Computed values

Compound	Symmetry	System	Functional	Remark	Result
alpha-quartz silica	P3_221	N(O)-Li(i) associate, total magnetic moment 1 μB for q = +1 and 0 μB for q = 0	HISS	such barriers missed their lab check, and real ones can be far lower	classical capture barrier from the configuration-coordinate curves (hole capture at charge 0) 0.53 eV; Marcus capture barrier (hole capture at charge 0) 0.46 eV
gas-phase proton-transfer reaction SnH2(CH3)2 + H2 → SnH3(CH3) + CH4	-	-	transition-state theory with Eckart tunneling on CCSD(T)//ωB97X-D3(BJ)	the same calculation in ωB97M-V missed its lab check on rates; its basis overbinds saddles with such heavy atoms, so the barrier is probably too low	log10 of the rate constant in cm³ molecule⁻¹ s⁻¹ (100 °C, high-pressure limit) -49.6; log10 of the rate constant in cm³ molecule⁻¹ s⁻¹ (200 °C, high-pressure limit) -42.7; log10 of the rate constant in cm³ molecule⁻¹ s⁻¹ (300 °C, high-pressure limit) -37.5; log10 of the rate constant in cm³ molecule⁻¹ s⁻¹ (400 °C, high-pressure limit) -33.7
fivefold-coordinated site on the α-AlF3 (01-12) surface	-	ligand transfer F* + NbCl5 → Cl* + NbFCl4, which hands Cl to a top Al atom (originally bonded to 5 F), periodic surface cell, 1.92 nm² in area	r2SCAN+rVV10	not checked against measurements; the ligand ends on another atom	reaction energy (from the separated reactants to the separated products) 0.11 eV
Aurivillius-phase strontium bismuth tantalate	Cmc2_1	Co(i) defect	r2SCAN with HSE06 band edges	a lower state may be missing; a further charge may be stable	highest stable charge 5 e
(2×1)-O on Mo(110), 0.5 ML, threefold hollow adsorption	-	band of the symmetric N-C stretch of CH3 bonded to N (one mode per cell) at the reacting site after the step SiMe3(NMe2) → SiMe3* + NMe2*, computational cell 1.1 nm² in area	r2SCAN+rVV10	the product may have lower forms	mean length of the stretching bonds 1.466 Å; Cartesian force constant between the bond's two atoms (along the bond) 17.5 eV/Å²
unpassivated β-Ga2O3 (010) surface	-	etch step HBr(g) → Br (on 2 Ga) + H (on 1 O) (HBr splitting its H-Br bond, starting over Ga and O), simulation box with 1.37 nm² in-plane area	r2SCAN+rVV10	the surface is metastable, as it has a lower form; charges from the smooth valence density	total Bader charge of the atoms that came from the gas (with the products adsorbed) 0.17 e
a regular Si-O bond near the interface of SiO2 on the polar faces of 4H-SiC (model 4)	-	1.4 Å into the amorphous SiO2 from interface 1, the Si face, (0001), of 4H-SiC against SiO2, total charge 0, reaction: Si-O + H2O → Si-OH + H-O	r²SCAN	one path at one site in one model; not checked against measurements	energy of the initial state relative to the neutral site alone and H2O in the gas -0.21 eV; energy of the transition state relative to the neutral site alone and H2O in the gas 1.25 eV; energy of the final state relative to the neutral site alone and H2O in the gas 0.62 eV
2H-MoTe2	P63/mmc	Ir on Mo's site	HSE06	-	highest stable charge 1 e; lowest stable charge -1 e
BN	F-43m	Si on B's site next to a vacancy of B, charge +1, Cs symmetry, atom: the defect's Si, with 4 N as neighbours	r²SCAN	the ground state's spin is unsure	single-atom (Einstein) wavenumber (stiffest axis, with all other atoms held) 710 cm-1; single-atom (Einstein) wavenumber (middle axis, with all other atoms held) 684 cm-1; single-atom (Einstein) wavenumber (softest axis, with all other atoms held) 628 cm-1
alpha-Al2O3	R-3c	Ga on Al's site next to Zn on Al's site, charge +1, spin 1, about C1 symmetry, nucleus: Al with 6 O at 1.83 to 1.99 Å, 1.89 Å from the atom with the most spin	PBEsol on HSE06 geometries	HSE06, which gave the structure, may spread the hole too far; the isotropic part lacks core polarization	isotropic ²⁷Al hyperfine coupling a -7.55 MHz; axial ²⁷Al hyperfine coupling b (A∥ = a + 2b) 0.42 MHz
4H-SiC	P63mc	P on C's site next to vanadium (V, which isn't a vacancy) on Si's site, 4H polytype, charge +1, Cs but nearly C3v symmetry	RPBE at r2SCAN's lattice	-	mean distance from P to 3 Si neighbours (for the defect's P) 2.171 Å
zinc-blende GaP	F-43m	N on P's site next to Si on Ga's site, charge -1, Cs symmetry, local vibrational mode: the highest of 8, shared by the defect's N and Si	r²SCAN	-	harmonic wavenumber 817 cm-1; harmonic wavenumber (64-site cell, one k-point) 816 cm-1; harmonic wavenumber (³⁰Si in place of ²⁸Si at the defect's Si) 811 cm-1; harmonic wavenumber (¹⁵N in place of ¹⁴N at the defect's N) 796 cm-1
Te diffusion in bulk fcc Ag	-	-	GGA-PBEsol	the same calculation in r2SCAN missed its lab check	migration barrier of the pair of substitutional Te and a vacancy on Ag sites 0.77 eV
bare Pt(111)	-	O atom (bonded to C, and to Pt of the surface) of intact adsorbed acetic acid, coverage 0.94 per nm²	PBEsol ΔSCF on r2SCAN+rVV10 geometries	-	core-level O 1s binding energy (from the Fermi level, calibrated to one measured line) 531.85 eV
silicon (Si)	-	Sn(Si)-C(i) associate, total magnetic moment 0 μB for q = 0 and 1 μB for q = -1	HISS	-	mass-weighted displacement ΔQ between the charge states (0/-1) 1.33 amu^½ Å; largest displacement of an atom between the charge states (0/-1) 0.13 Å
Al,Ta-codoped polar orthorhombic Hf0.5Zr0.5O2 (Pca2₁) with 6.25% Al and 6.25% Ta on the cation sites	-	epitaxially strained to the (001) plane of the polar phase at +2% biaxial strain, in its own lowest-energy orientation, single Hf14Zr14Al2Ta2O64 SQS	r2SCAN+rVV10	-	effective coordination number of Al 5.8; mean bond length of Al 1.967 Å; effective coordination number of Hf 6.4; mean bond length of Hf 2.122 Å; effective coordination number of Zr 6.4; mean bond length of Zr 2.141 Å